DFT results

Compound & Case & Theory & Remark & Result \\
\hline
O-site N near the a-Al2O3/a-InGaZn4O7 interface & a-InGaZn4O7 side of interface 1, d = 6.4 Å & TASK & one site in one model; one charge is only metastable; the glass itself may hold the carrier; includes a wider rearrangement of the stack; the same calculation in HSE06 missed its lab check & transition level above valence band of amorphous InGaZn4O7 (+4/+3) -0.53 eV \\
Hf-site Zn near the a-HfO2/a-InGaZn4O7 interface & 2.5 Å deep in the a-HfO2 layer measured from interface 1, bonded to 7 O & HSE06 & one site in one model; a metastable level; this method missed its lab check & transition level above valence band of amorphous InGaZn4O7 (+1/0) 1.24 eV; transition level below conduction band of amorphous InGaZn4O7 (+1/0) 1.23 eV; transition level above valence band of amorphous HfO2 (+1/0) 1.02 eV; transition level below conduction band of amorphous HfO2 (+1/0) 4.53 eV; transition level above valence band of amorphous InGaZn4O7 (0/-1) 1.92 eV; transition level below conduction band of amorphous InGaZn4O7 (0/-1) 0.55 eV \\